crystal, space group, theory, result
SrZnUO5, C2/c, r2SCAN, field gradient Vzz (Sr) 12.8 ×10²¹ V/m²; field gradient's asymmetry (Sr) 0.27; quadrupole coupling size (Sr) 94.5 MHz; highest NQR line (Sr) 15.7 MHz; field gradient Vzz (Zn) 3.89 ×10²¹ V/m²; field gradient's asymmetry (Zn) 0.10
tetragonal tantalum iridium aluminum antimonide (Ta2Ir2AlSb), I-42d, r2SCAN, field gradient Vzz (Ta) -10.8 ×10²¹ V/m²; field gradient's asymmetry (Ta) 0.89; quadrupole coupling size (Ta) 830 MHz; highest NQR line (Ta) 163 MHz; field gradient Vzz (Al) -0.21 ×10²¹ V/m²; field gradient's asymmetry (Al) 0.00
monoclinic intermetallic V6RuRh5, P2/m, r2SCAN, mean Bader basin volume (V) 9.7 Å³; mean Bader basin volume (Ru) 17.1 Å³; mean Bader basin volume (Rh) 17.3 Å³
Hf2MnCo, Fm-3m, r2SCAN, interband ε2 (0.5 eV) 46; interband ε2 (0.75 eV) 44; interband ε2 (1 eV) 39; interband ε2 (1.25 eV) 32; interband ε2 (1.5 eV) 27; interband ε2 (2 eV) 19